{"compound": "trigonal PbRuTeO6", "space_group": "P312", "method": "DFT-HSE06", "lowest zone-centre optic mode frequency (negative when imaginary) [cm^-1]": 67.81}